Calculated properties

With ωB97M(2)//PBE0-D3(BJ), we obtain for the gas-phase reaction NbBr4 → NbBr3 + Br (remark: not checked against measurements) a reaction enthalpy for bond cleavage at 298 K of 340.8 kJ/mol.

With a collision-limit estimate on PBE0-D3(BJ), we obtain for the gas-phase reaction NbFCl4 → NbCl4 + F (remark: not checked against measurements) an upper limit of log10 k∞ (k∞ in s⁻¹) at 200 °C of -29.8, an upper limit of log10 k∞ (k∞ in s⁻¹) at 300 °C of -21.6 and an upper limit of log10 k∞ (k∞ in s⁻¹) at 400 °C of -15.8.

Calculations on an isolated neutral Cl–Se atom pair (lowest state found, referenced to the free atoms) with scalar-relativistic r2SCAN (remark: not checked against measurements) yield an interatomic potential at 1.8 Å of -1.282 eV and an interatomic potential at 2 Å of -2.724 eV.

With RPBE//rev-vdW-DF2, we obtain for the SiH₄ + Cl → SiH₃ + HCl reaction with all species adsorbed on Co/Si-terminated CoSi(100) (remark: not checked against measurements) a reaction energy with each species adsorbed separately of 0.63 eV.

Calculations on the gas-phase reaction SiH2Br2 → SiHBr + HBr with RPBE//ωB97M-V (remark: the same calculation in ωB97M-V missed its lab check on main-group barriers; the saddle lies below the separated products) yield an Eyring activation enthalpy at 298 K (single step) of 223.6 kJ/mol.

With PBE0-D3(BJ)//ωB97X-D3(BJ), we obtain for F⁻ formation from gaseous SiF(NH₂)₃ by electron-induced ion-pair dissociation, leaving Si(NH₂)₃⁺ (remark: not checked against measurements) a thermochemical threshold at 0 K of 8.97 eV.

With PBEsol (partly with r2SCAN force constants) + T-matrix and Boltzmann transport, we obtain for a Zr dopant on a Hf site (Zr_Hf) in monoclinic HfO₂ (P2₁/c) (uncharged defects, concentration 1×10^20 cm^-3) (remark: the same calculation in r2SCAN missed its lab check; the host's anharmonic force constants fit less well than usual) an average phonon-defect relaxation rate 1/τ at 1.5 THz, mass mismatch only of 0.29 ns⁻¹, an average phonon-defect relaxation rate 1/τ at 2 THz, mass mismatch only of 0.96 ns⁻¹, an average phonon-defect relaxation rate 1/τ at 3 THz, mass mismatch only of 6.2 ns⁻¹, an average phonon-defect relaxation rate 1/τ at 4 THz, mass mismatch only of 25 ns⁻¹, an average phonon-defect relaxation rate 1/τ at 6 THz, mass mismatch only of 40 ns⁻¹ and an average phonon-defect relaxation rate 1/τ at 8 THz, mass mismatch only of 45 ns⁻¹.

With r2SCAN with HSE06 band edges, we obtain for a Mn dopant on a Ta site (Mn_Ta) in B-Ta₂O₅ (C2/c) (remark: less sure for a partly filled d or f shell; the host's gap is unsure; this method missed its lab check) a charge-state transition level (+1/0) referenced to the VBM of 0.82 eV, a charge-state transition level (+1/0) under the CBM of 3.92 eV, a charge-state transition level (0/-1) referenced to the VBM of 1.22 eV, a charge-state transition level (0/-1) under the CBM of 3.52 eV, a charge-state transition level (-1/-2) referenced to the VBM of 2.89 eV and a charge-state transition level (-1/-2) under the CBM of 1.85 eV.